{"compound": "graphite(0001)", "system": "one impact of a neutral 14 eV Ar atom, incident at 60° from the normal, on a line that passes 1.42 Å from C at the top and 1.17 Å from C at the top, slab at 0 K, at the moment of the greatest force on the projectile", "method": "RPBE on r²SCAN geometries", "remark": "not checked against measurements; one trajectory, not a mean", "potential energy (relative to the slab at rest and the projectile far away) [eV]": 3.29}
{"compound": "alpha-cristobalite SiO2 (101) surface, single silanol coverage 4.9 /nm²", "system": "reaction O-SiH2(NHtBu)* + H2O → O-SiH2(OH)* + tBuNH2 (co-reactant's ligand exchange; following O-H* + SiH2(NHtBu)2 → O-SiH2(NHtBu)* + tBuNH2; the grafted Si is bonded to one O of the surface), 1.63 nm² slab cell", "method": "r²SCAN+rVV10", "length of the new Si-O bond in the product [Å]": 1.65, "length of the new H-O bond in the product [Å]": 0.98}
{"compound": "CoCl(CO)2 + CO⁺ product channel in the gas-phase dissociation of CoCl(CO)3⁺", "method": "ωB97M-V//ωB97X-D3(BJ)", "remark": "not checked against measurements; a ground state's spin is unsure", "dissociation energy at 0 K [eV]": 6.80}
{"compound": "perovskite-phase SrHfO3", "system": "film orientation: (111), biaxial strain: +2%, SG: P21/c, axes: pseudocubic, a ≤ b ≤ c", "method": "LDA", "remark": "not checked against measurements", "lattice constant a [Å]": 4.066, "lattice constant b [Å]": 4.066, "lattice constant c [Å]": 4.073, "volume per formula unit [Å³]": 67.28, "mean bond angle at the anions that join octahedra [degrees]": 156.3, "largest deviation of a cell angle from 90° [degrees]": 1.5}
{"compound": "β-silicon nitride", "system": "(O(N) + Ge(Si)) complex, charge 0, spin 1/2, on the N site with 3 Si at a mean 1.73 Å, about Cs symmetry, nucleus: N with 2 Si at 1.72 Å and 1 Ge at 1.86 Å, 1.86 Å from the atom with the most spin, mean of 2 alike", "method": "HSE06", "remark": "this charge is never the stable one", "net p spin on the atom (in its PAW sphere) [electrons]": 0.052}
{"compound": "Cu", "space_group": "Fm-3m", "system": "Rh on Cu's site at the coherent twin boundary on (111)", "method": "r²SCAN", "remark": "not checked against measurements", "segregation energy (on the site nearest the fault plane, negative if bound) [eV]": 0.012, "segregation energy (on the lowest site near the fault, negative if bound) [eV]": -0.007}
{"compound": "bond scission of adsorbed CH3I that gives CH3* and I* on iridium (111)", "method": "harmonic transition-state theory on RPBE//rev-vdW-DF2", "log10 of the forward rate constant in s⁻¹ (200 °C)": 5.6, "log10 of the forward rate constant in s⁻¹ (300 °C)": 6.9, "log10 of the forward rate constant in s⁻¹ (400 °C)": 7.7, "log10 of the backward rate constant in s⁻¹ (300 °C, per site at unit coverages)": -3.0, "log10 of the reaction probability per collision from the gas (300 °C)": -6.6}
{"compound": "one Mn atom on free-standing pristine monolayer h-BN, at 4% biaxial tension", "system": "adatom at its binding site", "method": "r²SCAN+rVV10", "Bader charge of Mn [e]": 0.05, "Hirshfeld moment of Mn [μB]": 5.01, "net spin moment [μB]": 5, "shortest Mn-N distance [Å]": 3.44, "shortest Mn-B distance [Å]": 3.69}
{"compound": "amorphous organosilicate dielectric (SiCOH) containing one -CH3 group per silicon atom (simulated as Si22C22O33H66)", "system": "reaction Si-CH3 + HCl → Si-Cl + CH4 of one molecule with one Si-CH3 bond, after the molecule has cleaved one typical 1.84 Å bond between the attacked Si center with 3 O and 1 C ligands and a leaving C connected to 3 H and 1 Si at 111, 111 and 111 degrees to that bond", "method": "r²SCAN+rVV10", "remark": "the glass is a bond-switching model", "Bader charge of the attacked Si [e]": 3.19, "Bader charge of the molecule's Cl [e]": -0.77}
{"compound": "Heusler Pd2ZrAl", "space_group": "Fm-3m", "system": "r2SCAN structure", "method": "HSE06 + Boltzmann transport with a constant mean free path", "remark": "not checked against measurements; the lattice has imaginary phonons at 295 K in one or more functionals", "transverse orbital magnetoresistance Δρ/ρ (averaged over three axes, with field times mean free path at 100 T nm) [%]": 1.5, "transverse orbital magnetoresistance Δρ/ρ (averaged over three axes, with field times mean free path at 1000 T nm) [%]": 43, "longitudinal orbital magnetoresistance Δρ/ρ (averaged over three axes, with field times mean free path at 100 T nm) [%]": 1.0, "longitudinal orbital magnetoresistance Δρ/ρ (averaged over three axes, with field times mean free path at 1000 T nm) [%]": 15}
{"compound": "rutile tin dioxide", "system": "Y(Sn), q = -1, without phonon-carrier scattering, orientational average", "method": "PBEsol (partly with r²SCAN force constants) + T-matrix and Boltzmann transport", "remark": "the same calculation in r2SCAN missed its lab check on dopants that give free carriers; the defect's scattering is probably a little low", "lattice thermal conductivity at 300 K (1e17 defects/cm³) [W/(m K)]": 38.4, "lattice thermal conductivity at 300 K (1e18 defects/cm³) [W/(m K)]": 38.3, "lattice thermal conductivity at 300 K (1e19 defects/cm³) [W/(m K)]": 37.6, "lattice thermal conductivity at 300 K (1e20 defects/cm³) [W/(m K)]": 33.1, "lattice thermal conductivity at 300 K (1e21 defects/cm³) [W/(m K)]": 20.0}
{"compound": "isolated neutral Zr–Ba atom pair", "system": "lowest-energy spin-unrestricted solution found", "method": "scalar-relativistic CCSD(T)", "remark": "unlike r2SCAN's", "net number of unpaired spins (2 Å apart)": 0.00, "net number of unpaired spins (2.2 Å apart)": 0.00}
{"compound": "GaAs (F-43m) with N on 6.25% of the As sites (1.4×10²¹ cm⁻³)", "system": "periodic array of neutral dopants, at the undoped r2SCAN lattice, no spin-orbit coupling", "method": "r²SCAN", "remark": "not checked against measurements", "shift on doping of the lowest level into which the conduction band edge splits [eV]": -0.742, "spectral weight of the lowest level into which the conduction band edge splits [%]": 73, "shift on doping of the second-lowest level into which the conduction band edge splits [eV]": 1.000, "spectral weight of the second-lowest level into which the conduction band edge splits [%]": 11, "shift on doping of the third-lowest level into which the conduction band edge splits [eV]": 1.532, "spectral weight of the third-lowest level into which the conduction band edge splits [%]": 12}
{"compound": "gaseous Ge(OEt)2⁻", "system": "doublet, anion of: diethoxogermanium", "method": "ωB97X-D3(BJ)", "zero-point energy [eV]": 3.786}
{"compound": "gaseous GeCl2(OMe)", "system": "name: dichloro(methoxo)germanium", "method": "ωB97M-V//ωB97X-D3(BJ)", "Cl 3p share of the orbital emptied by vertical ionization [%]": 30, "Ge 4s share of the orbital emptied by vertical ionization [%]": 24, "Ge 4p share of the orbital emptied by vertical ionization [%]": 24, "O 2p share of the orbital emptied by vertical ionization [%]": 15, "share of the orbital emptied by vertical ionization that lies outside the free atoms' occupied shells [%]": 4, "root-mean-square radius of the orbital emptied by vertical ionization [Å]": 1.9}
{"compound": "Pt(111) clean surface", "system": "reaction MoO2Cl* → MoO2* + Cl* (further dissociation; following MoO2Cl2 → MoO2Cl* + Cl*; the grafted Mo is bonded to three Pt of the surface), 1.07 nm² slab cell", "method": "transition-state theory on RPBE//r²SCAN+rVV10", "remark": "not checked against measurements; its electronic state is in doubt", "log10 of the rate constant of crossing the barrier in s⁻¹ (100 °C)": 3.1, "log10 of the rate constant of crossing the barrier in s⁻¹ (200 °C)": 5.2, "log10 of the rate constant of crossing the barrier in s⁻¹ (300 °C)": 6.5, "log10 of the rate constant of crossing the barrier in s⁻¹ (400 °C)": 7.4}
{"compound": "Si(100)-(2×1):H with one H per dimer atom", "system": "reaction Si-H* + TiBr4 → Si-Br* + TiHBr3, lateral cell area: 1.18 nm²", "method": "HSE06-D3(BJ)//r²SCAN+rVV10", "remark": "not checked against measurements", "reaction energy (from the separated reactants to the adsorbed products) [eV]": 0.16, "reaction energy (from the separated reactants to the separated products) [eV]": 0.81, "desorption energy of the gaseous product [eV]": 0.65}
{"compound": "gas-phase dissociation RuMe2 → RuMe + CH3", "method": "B2GP-PLYP-D3(BJ)//ωB97X-D3(BJ)", "remark": "not checked against measurements", "bond dissociation energy at 0 K [eV]": 2.29}
{"compound": "the bcc Mo(110) / Al3-terminated C15 Al2La(111) junction", "system": "listed from the bottom up, matched at 12:3 surface cells, strained by up to 2.7%, close-packed rows parallel", "method": "RPBE", "remark": "the same calculation in r2SCAN missed its lab check; an idealized interface", "work of adhesion (between the lower Mo and the upper Al2La) [J/m²]": 3.16}
{"compound": "ZrSiO4", "space_group": "I41/amd", "system": "vacancy of O, charge -1, spin 1/2, about Cs symmetry, nucleus: Zr with 7 O at 2.21 to 2.37 Å, with the most spin", "method": "r²SCAN on HSE06 geometries", "remark": "hardly checked against measurements for such a metal; much of the isotropic part may be the PAW potential's error; the isotropic part is numerically unsure by about 3 MHz; the orbital term is left out, and may be large; the isotropic part lacks core polarization; in a test radical the isotropic part was over 25% off the all-electron value", "isotropic ⁹¹Zr hyperfine coupling a [MHz]": 124}
{"compound": "magnesium oxide", "system": "(N(O) + B(Mg)) complex, ground-state configuration in each charge state", "method": "HSE06", "remark": "not checked against measurements", "transition level above the valence band top at a hydrostatic volume change of -1.5% (0/-2) [eV]": 6.320, "transition level above the valence band top at a hydrostatic volume change of +1.5% (0/-2) [eV]": 6.126, "transition level above the valence band top at -2% biaxial strain in the (001) plane in the most favourable orientation (0/-2) [eV]": 6.312, "transition level above the valence band top at +2% biaxial strain in the (001) plane in the most favourable orientation (0/-2) [eV]": 5.950, "transition level above the valence band top at -1% strain under uniaxial stress along [110] in the most favourable orientation (0/-2) [eV]": 6.236, "transition level above the valence band top at +1% strain under uniaxial stress along [110] in the most favourable orientation (0/-2) [eV]": 6.125}
{"compound": "B3-type GaN with cation-site occupancies of 8.33% Ca and 8.33% Ge", "system": "zero stress, one Ga40Ca4Ge4N48 special quasirandom structure (SQS)", "method": "HSE06 on r²SCAN+rVV10 geometries", "remark": "not checked against measurements", "energy relative to the wurtzite phase [meV per formula unit]": 8.4}
{"compound": "the reaction SiIN(CH3)2* → SiN(CH3)2* + I* on Si-terminated C49-TiSi2(021) (axes a < c < b)", "method": "rev-vdW-DF2", "Si-I distance in the transition state (breaking bond) [Å]": 3.07, "magnitude of the transition state's imaginary frequency (rigid slab) [cm-1]": 72, "net Bader charge on the adsorbate in the transition state [e]": -0.23, "zero-point correction to the forward barrier [eV]": -0.04}
{"compound": "one Ne atom on free-standing monolayer 1H-WSe2 with two Se vacancies, one in each face and as close as they can be", "method": "transition-state theory on r²SCAN+rVV10", "remark": "not checked against measurements; bonds of the sheet break open; new bonds form within the sheet; rough, by a factor of ten or more; no tunnelling", "log10 of the rate of crossing the barrier through the sheet in s⁻¹ (per opening, from the gas at 1 bar, 25 °C)": -74.1, "log10 of the prefactor for crossing the barrier through the sheet in s⁻¹ (per opening, from the gas at 1 bar, 25 °C)": 6.2, "log10 of the rate of crossing the barrier through the sheet in s⁻¹ (per opening, from the gas at 1 bar, 400 °C)": -29.2, "log10 of the prefactor for crossing the barrier through the sheet in s⁻¹ (per opening, from the gas at 1 bar, 400 °C)": 6.4}